Simulation summary

Bi₂Cu (C2/m) by r²SCAN+rVV10 → electric field gradient (EFG) Vzz at copper nuclei -1.46 ×10²¹ V/m², quadrupole asymmetry parameter for copper 0.31, Cu quadrupolar coupling constant CQ (absolute value) 7.74 MHz, highest ν_NQR(Cu) 3.93 MHz
C12H19Cl2N3OPd (P-1) by r²SCAN+rVV10 → hole effective mass mh* at 6° from [010] 20 m0
C10H8CaO11Zn (P2/c) by r²SCAN+rVV10 shifted to the HSE06 gap → n(589 nm) at 55° from the a axis 1.63, refractive index (589 nm, 30° from c) 1.84, refractive index n along [010] at λ = 589 nm 1.89
GaRu₅Ge₄ (P4/mmm) by DFT (r2SCAN) → occupation n_4d per Ru atom 7.5, centroid of the occupied Ru 4d PDOS (EF = 0) -2.65 eV, occupation n_4s per Ga atom 1.0, centroid of the occupied Ga 4s PDOS (EF = 0) -7.70 eV, occupation n_4p per Ga atom 2.0, centroid of the occupied Ga 4p PDOS (EF = 0) -4.34 eV
eta-Zn₂Ti₄N by DFT (r2SCAN) → N quadrupolar coupling constant CQ (absolute value) 0.050 MHz, highest ν_NQR(N) 0.037 MHz
ZnFe₂Ta (Fm3̄m) by DFT (r2SCAN) → occupation n_5d per Ta atom 4.4, centroid of the occupied Ta 5d PDOS (EF = 0) -2.15 eV, occupation n_3d per Fe atom 6.8, centroid of the occupied Fe 3d PDOS (EF = 0) -2.02 eV, occupation n_3d per Zn atom 9.9, centroid of the occupied Zn 3d PDOS (EF = 0) -6.98 eV
Zr5SnP2 (I4/mcm) by DFT (r2SCAN) → density of states at the Fermi energy 0.80 per eV per atom
BaSb₂O₄ (C2/m) by r²SCAN+rVV10 → in-plane effective electron mass m*e,∥ 1.1 m0, density of states effective mass for electrons 1.8 m0, NC (300 K) 5.8e+19 cm⁻³, ΔE to next CB 0.37 eV, hole effective mass mp* 1.6 m0, in-plane effective mass of holes 1.2 m0